With transition-state theory on ωB97M-V//r²SCAN+rVV10, we obtain for the reaction O-H* + MoOCl4 → O-MoOCl3* + HCl on α-cristobalite SiO2(101) with 4.9 Q³ silanols per nm² (1.63 nm² periodic slab, gas held at 10 Pa) (remark: not checked against measurements) an Arrhenius-form activation energy for release of the gaseous product from the surface at 250 °C of 0.37 eV and a lg(k_des/s⁻¹) for gaseous product desorption, T = 250 °C of 12.4.